When O replacing Te in zinc-blende ZnTe (neutral, O relaxed off-center, defect concentration 1 × 10²⁰ cm⁻³) is calculated with PBEsol (partly with r2SCAN force constants) + T-matrix and Boltzmann transport (remark: the same calculation in r2SCAN missed its lab check), the lattice thermal conductivity κ_L at 200 K is 9.67 W/m·K, the lattice thermal conductivity κ_L at 400 K is 6.06 W/m·K and the lattice thermal conductivity κ_L at 600 K is 4.40 W/m·K.

We ran r2SCAN + T-matrix and Boltzmann transport on Au on In's site in bixbyite In2O3 (space group Ia-3) (S6-symmetric In site, neutral, 1e20 defects/cm³) (remark: this method missed its lab check) and found that its lattice thermal conductivity κ_L at 200 K is 18.8 W/m·K, its lattice thermal conductivity κ_L at 400 K is 8.79 W/m·K and its lattice thermal conductivity κ_L at 600 K is 5.98 W/m·K.

We ran r2SCAN + T-matrix and Boltzmann transport on C on O's site in alpha-Ga2O3 (space group R-3c) (charge -1, 1 unpaired electron, no free-carrier scattering, 1e20 defects/cm³, averaged over directions) (remark: this method missed its lab check on dopants that give free carriers; the defect's scattering is probably a little low; leaves out scattering by the defect's spin or reorientation; the change in the bonds probably reaches beyond the atoms calculated) and found that its lattice thermal conductivity κ_L at 200 K is 25.6 W/m·K, its lattice thermal conductivity κ_L at 400 K is 11.2 W/m·K and its lattice thermal conductivity κ_L at 600 K is 7.35 W/m·K.

We ran r2SCAN + T-matrix and Boltzmann transport on F in an interstitial position in zinc-blende AlP (space group F-43m) (defects of charge -1 at 1 × 10²⁰ cm⁻³, no scattering by free electrons or holes) (remark: this method missed its lab check on dopants that give free carriers; the defect's scattering is probably a little low; rough, as an atom is too loosely held to be harmonic) and found that its lattice thermal conductivity κ_L at 200 K is 63.1 W/m·K, its lattice thermal conductivity κ_L at 400 K is 37.1 W/m·K and its lattice thermal conductivity κ_L at 600 K is 26.9 W/m·K.

When As replacing N in wurtzite InN (charge state 0, defect concentration 1×10²⁰ cm⁻³, orientational average) is calculated with r2SCAN + T-matrix and Boltzmann transport (remark: this method missed its lab check), the lattice thermal conductivity κ_L at 200 K is 79.4 W/m·K, the lattice thermal conductivity κ_L at 400 K is 44.7 W/m·K and the lattice thermal conductivity κ_L at 600 K is 31.1 W/m·K.